Computed values

| Crystal | Space group | Theory | Remark | Total magnetic moment per atom [μB/atom] |
|---|---|---|---|---|
| lithium samarium molybdate (LiSmMo2O8) | P2/c | r2SCAN | 4f moments left out | 0.0 |
| barium magnesium hydride (Ba2Mg3H10) | C2/m | r2SCAN | - | 0.0 |
| trimanganese silicide (Mn3Si) | I-4 | r2SCAN | - | 0.0 |
| Fe-Ni compound Fe7Ni2 | P-3m1 | r2SCAN | - | 2.4 |